Calculated properties

| Formula | Space group | Case | Theory | Remark | Result |
|---|---|---|---|---|---|
| WFe$_{2}$Ni | P4/mmm, tetragonal | Mn dopant on a Fe site, sublattice concentration 1/16 | PBEsol | - | substitution energy 0.07 eV |
| Na$_{3}$HClF | C2/m, monoclinic | - | r²SCAN | - | volume 16.4 Å³ per atom |
| C$_{7}$NH$_{3}$S | P1, triclinic | - | r²SCAN+D3(BJ) | doubtful: this method may have relaxed the cell to another structure than the given one | lattice constant b 5.766 Å; density 1.678 g/cm³ |
| TiGeO$_{4}$ | I4$_{1}$md, tetragonal | neutral Ge vacancy, cell size N$_{atoms}$ = 48 | r²SCAN+D3(BJ) | doubtful: the moment doesn't fit the electron count, so bands are partly filled on this k-mesh | net spin moment of the cell 3.046 μB; largest spin moment on one atom 0.775 μB |
| β-tungsten diphosphide | - | (100) surface, 6.3 Å slab | rev-vdW-DF2 | - | work function 5.16 eV |
| Hf$_{2}$Pt$_{9}$Ga | P4/mmm, tetragonal | neutral Ga-on-Pt antisite (site 3 of 4), cell size N$_{atoms}$ = 24 | r²SCAN+D3(BJ)-ATM | - | density of states within about 0.4 eV of the Fermi level 0.295 states/eV per atom |
| K$_{5}$PdO$_{2}$I | P4/mmm, tetragonal | Ba dopant on a K site (14-fold site), sublattice concentration 1/20 | MS1 | doubtful: it includes the strain energy of another functional's geometry | substitution energy -0.55 eV |
| Bi2Al4O9 | Pbam | Zr substituting for Bi, 1 in 4 | PBEsol | doubtful: the cell isn't fully relaxed | substitution energy -2.99 eV |
| BaSrGa$_{4}$O$_{8}$ | Imm2, orthorhombic | neutral O vacancy (site 1 of 3), 28-atom supercell, referenced to the pure elements | r²SCAN | - | formation energy 4.25 eV |
| PdTl2Cl6 | Fm-3m | Al substituting for Tl, 1 in 8 | PBEsol | doubtful: the result may have an error that comes from the set-up or the analysis | mean distance from the doped site to its 12 nearest neighbours 3.454 Å |
| vanadium disilicide | I4/mmm, tetragonal | neutral vanadium-on-Si antisite, cell size N$_{atoms}$ = 27 | r²SCAN | - | density of states within about 0.4 eV of the Fermi level 0.453 states/eV per atom |
| MgCd3Se2Te2 | P3m1 | - | r²SCAN | - | lattice constant a 4.466 Å; lattice constant c 29.17 Å |
| SrAg$_{2}$GeS$_{4}$ | I222, orthorhombic | (001) surface, 7.6 Å slab | mBEEF | - | calculated smallest direct gap 2.040 eV |
| HgZn$_{2}$Te$_{3}$ | Imm2, orthorhombic | (010) surface, 19.7 Å slab | SCAN | - | calculated smallest direct gap 0.917 eV |
| Ti$_{3}$Ta$_{4}$NbC$_{4}$ | P3m1, trigonal | Hf dopant on a Nb site, sublattice concentration 1/4 | r²SCAN+SOC | doubtful: it includes the strain energy of another functional's geometry | substitution energy -0.04 eV |
| Sc9ZrAl2 | P4/mmm | Sn substituting for Al, 1 in 4 | PBEsol | - | density of states within about 0.4 eV of the Fermi level 1.313 states/eV per atom |
| Mg2Ag2In | P4/mbm | Ga substituting for In, 1 in 6 | PBEsol | doubtful | density of states within about 0.4 eV of the Fermi level 0.271 states/eV per atom |
| Ca$_{8}$Y$_{15}$PbO$_{32}$ | R$\bar{3}$m, rhombohedral | - | HSE06 | - | calculated widest gap near the Fermi level 2.725 eV; calculated gap between filled and empty levels 1.078 eV; largest spin moment on one atom 0.218 μB |
| K2CdSbH | P21/m | (100) surface, 21.2 Å film | LAK | - | calculated band gap 1.03 eV |
| LiNbO3-type magnesium titanate | - | Ni dopant on a Ti site, sublattice concentration 1/8 | BEEF-vdW | - | calculated gap between filled and empty levels 1.244 eV |
| AsSeCl | C2/m, monoclinic | two-dimensional structure, 3-layer-thick film | EV93 | - | hole mass (harmonic mean over directions) 0.788 m_e |
| NbW3 | Fm-3m | (110) surface, 9.0 Å film | r²SCAN+SOC | - | density of states within about 0.2 eV of the Fermi level 0.635 states/eV per atom |
| CuMn$_{2}$Se$_{4}$ | I4$_{1}$/amd, tetragonal | Pt dopant on a Mn site, sublattice concentration 1/8 | HSE06 | - | net spin moment of the cell 25 μB; largest spin moment on one atom 4.160 μB |
| HfTaGe | P4/nmm, tetragonal | (101) surface, 10.2 Å slab | HSE06 | - | work function 3.50 eV |